compound & case & functional & remark & ΔG‡ of TS4 measured from the separated reactants at 25 °C (step with 2 H transfers) [kJ/mol] & G_rel of the 4th intermediate (adduct, 25 °C, separated reactants as reference) [kJ/mol] & free energy of TS5 (Si-N bond breaking) at 25 °C with respect to the separated reactants [kJ/mol] & relative free energy of the product complex (PC) at 25 °C, with the sum of the isolated reactants set to zero [kJ/mol] \\
\hline
aqueous-phase attack of the H2F3⁻ ion that cleaves the Si–N bond of Si(NH2)F2-N(SiH3)2 (a cluster representing silicon nitride) & associative pathway, 3 additional explicit waters, etchant concentration 1 mol/L & ωB97M-V/C-PCM//B3LYP-D4 & this method missed its lab check & -39.9 & -70.0 & -50.6 & -128.9 \\